Simulation summary

At the r²SCAN level, VRhIr6 [#123] shows a real part of the dielectric function at 633 nm of -16 and an imaginary dielectric function ε2(633 nm) of 43.
According to r²SCAN, Nb3Rh2Pt [#123] has a C11 of 404 GPa, a C12 of 134 GPa, a C13 of 172 GPa, a C33 of 408 GPa, a C44 of 120 GPa and a C66 of 31.7 GPa.
According to r²SCAN, Ca2MgReN4 [Pmn21] has a density-of-states mass of conduction electrons of 2.4 m₀, a 300 K effective density of conduction-band states NC of 9.4e+19 cm⁻³, a CB1–CB2 separation within the CBM spin channel of 0.00 eV, an effective mass of holes of 2.6 m₀, a density-of-states mass md* for holes of 5.9 m₀ and a Nv at 300 K of 3.6e+20 cm⁻³.
At the r²SCAN+rVV10 shifted to the HSE06 gap level, Cs3RbHg2Cl8 [P-3m1] shows a refractive index for 589 nm light polarised normal to the c axis of 1.67 and a refractive index along the c axis at 589 nm of 1.76.